First-principles data

We ran r2SCANh on RuO2 [Pa-3] and found that its spin moment of Ru is 1.02 μB.